Calculated properties

With LDA, we obtain for a neutral Ga antisite on the Cu site (Ga_Cu) in chalcopyrite CGSe (32-atom cell, μ_i = μ_i(pure element)) an energy of formation of 1.59 eV.

Calculations on a neutral Al-site vacancy (V_Al) in orthorhombic AlCuPt₂ (Pmmm) (32-atom cell, μ_i = μ_i(pure element)) with PBEsol (remark: doubtful) yield an energy of formation of 3.31 eV.

With rVV10, we obtain for neutral H at an interstitial site (Hᵢ) in trigonal Pt₄S₄Se₃Te (P3m1) (36-atom cell, μ_i = μ_i(pure element)) an energy of formation of 0.42 eV.

With SCAN, we obtain for a neutral Ta vacancy (site 2 of 3) in TaMoC2 (P-6) (36-atom cell, from the pure elements) (remark: doubtful: it includes the strain energy of another functional's geometry) an energy of formation of 7.38 eV.

With r2SCAN, we obtain for a neutral Cl-site vacancy (V_Cl) (5-fold site) in tetragonal TaRb₂SCl₅ (I4mm) (36-atom cell, μ_i = μ_i(pure element)) an energy of formation of 2.73 eV.

Calculations on a neutral In-site vacancy (V_In) in cubic AlIn₄CuO₈ (F4̄3m) (28-atom cell, μ_i = μ_i(pure element)) with HSE06 (remark: doubtful: it includes the strain energy of another functional's geometry) yield an energy of formation of 2.96 eV.

Calculations on a neutral Nb-site vacancy (V_Nb) in monoclinic WNb₂S₅Se (Cm) (36-atom cell, μ_i = μ_i(pure element)) with r2SCAN (remark: doubtful: it includes the strain energy of another functional's geometry) yield an energy of formation of 6.47 eV.

With SevenNet-0 (machine-learned potential), we obtain for a neutral Au-site vacancy (V_Au) (4-fold site) in tetragonal Ga₄Au₃PdY₂ (P4̄m2) (30-atom cell, μ_i = μ_i(pure element)) (remark: doubtful: it relaxed to a cell whose proportions differ from the given one's by over 8%) an energy of formation of 0.68 eV.

Calculations on a neutral Cu vacancy (12-fold site) in Cu5AlP (P4/mmm) (28-atom cell, from the pure elements) with SevenNet-0 (machine-learned potential) (remark: doubtful: it relaxed to a cell whose proportions differ from the given one's by over 8%) yield an energy of formation of 0.62 eV.

Calculations on a neutral Zn-site vacancy (V_Zn) (next to 4 Te) in trigonal Zn₄Cd₄S₅Te₃ (P3m1) (48-atom cell, μ_i = μ_i(pure element)) with PBEsol yield an energy of formation of 1.42 eV.

Calculations on neutral B at an interstitial site (Bᵢ) in cubic AlV₄Se₈ (F4̄3m) (26-atom cell, μ_i = μ_i(pure element)) with PBEsol yield an energy of formation of 1.60 eV.

Calculations on a neutral Rb-site vacancy (V_Rb) (7-fold site) in trigonal LuRb₃P₂O₈ (P3̄m1) (42-atom cell, μ_i = μ_i(pure element)) with HSE06 (remark: doubtful: it includes the strain energy of another functional's geometry) yield an energy of formation of 4.96 eV.

With r2SCAN, we obtain for a neutral Al antisite on the Ni site (Al_Ni) (next to 8 Al, 1 Ni and 5 Rh) in tetragonal Al₂NiRh (P4/mmm) (24-atom cell, μ_i = μ_i(pure element)) an energy of formation of 1.48 eV.

With HSE06, we obtain for a neutral Ti vacancy (12-fold site) in Ti5V8 (R-3m) (52-atom cell, Ti-rich) (remark: doubtful: it includes the strain energy of another functional's geometry) an energy of formation of 1.59 eV.

With PBEsol, we obtain for a neutral Al-site vacancy (V_Al) (next to 4 Al and 12 Mn) in trigonal Al₃Mn₈Hf (P3m1) (36-atom cell, μ_i = μ_i(pure element)) (remark: doubtful) an energy of formation of 3.67 eV.

Calculations on a neutral Br-site vacancy (V_Br) (site 2 of 2) in triclinic PtBr₂I₂ (P1̄) (30-atom cell, μ_i = μ_i(pure element)) with r2SCAN+D3(BJ) yield an energy of formation of 1.25 eV.

With LDA, we obtain for a neutral Sb antisite on the Ga site (Sb_Ga) (site 1 of 3) in monoclinic Al₂Ga₃InSb₆ (C2) (36-atom cell, μ_i = μ_i(pure element)) (remark: doubtful: it includes the strain energy of another functional's geometry) an energy of formation of 1.44 eV.

With PET-OMAD-S (machine-learned potential), we obtain for a neutral Al self-interstitial (Alᵢ) in trigonal Al₃ZnSc₃Ge₂ (P31m) (27-atom cell, μ_i = μ_i(pure element)) an energy of formation of 3.63 eV.

With HSE06, we obtain for a neutral O interstitial in Cr (Im-3m) (32-atom cell, from the pure elements) (remark: doubtful: it includes the strain energy of another functional's geometry) an energy of formation of 0.20 eV.

With SCAN+rVV10, we obtain for a neutral Te self-interstitial (Teᵢ) in trigonal PbSrTeO₆ (P312) (27-atom cell, μ_i = μ_i(pure element)) (remark: doubtful: it includes the strain energy of another functional's geometry) an energy of formation of 1.82 eV.

Calculations on a neutral Hf antisite on the Bi site (Hf_Bi) in hexagonal Bi₂GaHf₆ (P6̄2m) (27-atom cell, μ_i = μ_i(pure element)) with HSE06 (remark: doubtful: it includes the strain energy of another functional's geometry) yield an energy of formation of 2.83 eV.

With BEEF-vdW, we obtain for a neutral Sn-site vacancy (V_Sn) in cubic SnZnRhRu (F4̄3m) (32-atom cell, μ_i = μ_i(pure element)) (remark: doubtful) an energy of formation of 3.80 eV.

Calculations on a neutral Zn-on-Al antisite in Ag4Zn2Al (Cmmm) (28-atom cell, from the pure elements) with PET-OMat-S (machine-learned potential) yield an energy of formation of 0.14 eV.

Calculations on a neutral Cu-site vacancy (V_Cu) in tetragonal CuSrAs (I4₁md) (54-atom cell, μ_i = μ_i(pure element)) with r2SCAN yield an energy of formation of 0.23 eV.

With PBEsol, we obtain for a neutral Se-site vacancy (V_Se) (site 3 of 3) in monoclinic ZnCd₃SSe₃ (Pm) (32-atom cell, μ_i = μ_i(pure element)) an energy of formation of 2.12 eV.

Calculations on neutral H at an interstitial site (Hᵢ) in cubic AgFr₂SbCl₆ (Fm3̄m) (30-atom cell, μ_i = μ_i(pure element)) with TM (remark: doubtful: it includes the strain energy of another functional's geometry) yield an energy of formation of 2.31 eV.

Calculations on a neutral Rb self-interstitial (Rbᵢ) in trigonal HgRbCsF₆ (P3m1) (27-atom cell, μ_i = μ_i(pure element)) with PBEsol yield an energy of formation of -3.37 eV.

With r2SCAN, we obtain for a neutral Zn vacancy (site 1 of 2) in CdZn3Te4 (P-4m2) (32-atom cell, from the pure elements) an energy of formation of 2.67 eV.

With r2SCAN+D3(BJ), we obtain for neutral Ar at an interstitial site (Arᵢ) in monoclinic BaH₂O₇Br₂ (C2/c) (24-atom cell, μ_i = μ_i(pure element)) an energy of formation of 0.96 eV.

Calculations on a neutral S vacancy (next to 3 S and 4 Zr) in HfZr2S6 (P-3m1) (36-atom cell, from the pure elements) with optB88-vdW (remark: doubtful: it includes the strain energy of another functional's geometry) yield an energy of formation of -0.07 eV.

With r2SCAN, we obtain for neutral O at an interstitial site (Oᵢ) in tetragonal AlMo₂W (P4₂/mmc) (32-atom cell, μ_i = μ_i(pure element)) an energy of formation of 0.23 eV.

With PBEsol, we obtain for a neutral Ta-site vacancy (V_Ta) in cubic Co₄IrTa (F4̄3m) (24-atom cell, μ_i = μ_i(pure element)) an energy of formation of 4.77 eV.